First-principles data

Within B3LYP, silver gallium sulfide (P3m1) (on the lattice of AgAlS2) is found to have a calculated minimum direct energy gap of 2.301 eV, a single-crystal elastic constant C11 of 74.33 GPa, a single-crystal elastic constant C12 of 107.6 GPa, a single-crystal elastic constant C13 of 47.87 GPa, a single-crystal elastic constant C33 of 176.6 GPa and a single-crystal elastic constant C44 of 15.20 GPa. In experiments on unstrained AgGaS2 (chalcopyrite, I-42d), the band gap is 2.7 eV (298 K).